HSE06 on r2SCAN geometries gives an O atom (bonded to 2 In and 1 Ga; 3.01 Å from the defect) at an O vacancy holding two H (charge 0; as two H on metals; the missing O was bonded to 2 In, 1 Ga and 1 Zn; nearest metals Ga at 1.8 Å, In at 2.2 Å, In at 2.3 Å, Zn at 2.3 Å and In at 3.6 Å) in a-InGaZnO₄ (cooling rate 270 K/ps) (remark: such values missed their lab check; a learned potential made the glass) a ¹⁷O quadrupole coupling constant (C_Q) of 5.03 MHz.